Calculated properties

With PET-MAD-S 1.6 (machine-learned potential), we obtain for Ga$_3$AlP$_3$Sb (space group Pmm2) a lowest optical phonon frequency at Γ (imaginary shown as negative) of 65.63 cm⁻¹.
With r²SCAN, we obtain for a 2D sheet of MgB$_2$H$_8$ a lowest optical phonon frequency at Γ (imaginary shown as negative) of -381.9 cm⁻¹.
Calculations on TaSSe (space group P3m1) with optB88-vdW yield a lowest optical phonon frequency at Γ (imaginary shown as negative) of 144.5 cm⁻¹.
In the lab, NaF2H (R-3m) shows a refractive index of 1.331 (at 589 nm, greatest principal value). Calculations on NaF$_2$H (space group R$\bar{3}$m) with PBE yield a lowest optical phonon frequency at Γ (imaginary shown as negative) of 146.5 cm⁻¹, a mean electronic dielectric constant ε$_∞$ of 1.701, an isotropically averaged refractive index n(λ → ∞) of 1.304 and an extraordinary minus ordinary refractive index of 0.075.
With LDA, we obtain for germanium monoxide (space group P4/nmm) a lowest optical phonon frequency at Γ (imaginary shown as negative) of 130.7 cm⁻¹.
With PBE, we obtain for TiMoAl$_2$ (space group P4/mmm) a lowest optical phonon frequency at Γ (imaginary shown as negative) of 124.3 cm⁻¹.
Calculations on InAlN2 (space group P3m1) (+1% uniaxial strain along [0001]) with MACE-MPA-0 (machine-learned potential) yield a lowest optical phonon frequency at Γ (imaginary shown as negative) of 139.1 cm⁻¹.
Calculations on Eu2SeTe (space group R-3m) with SevenNet-l3i5 (machine-learned potential) yield a lowest optical phonon frequency at Γ (imaginary shown as negative) of 62.29 cm⁻¹.
With PBE+D3(BJ), we obtain for SnPtS$_2$Se$_2$ (space group P2/m) a lowest optical phonon frequency at Γ (imaginary shown as negative) of 92.66 cm⁻¹.
With LDA, we obtain for ordered PbS$_{0.5}$Te$_{0.5}$ (space group P3m1) a lowest optical phonon frequency at Γ (imaginary shown as negative) of 32.88 cm⁻¹.
Calculations on NbMo4 (space group R-3m) with PET-OMAD-S (machine-learned potential) yield a lowest optical phonon frequency at Γ (imaginary shown as negative) of 64.24 cm⁻¹.
Calculations on ordered CdS$_{0.75}$Te$_{0.25}$ (space group P3m1) ((0001) plane strained biaxially by -1.2%) with PBEsol yield a lowest optical phonon frequency at Γ (imaginary shown as negative) of 26.34 cm⁻¹.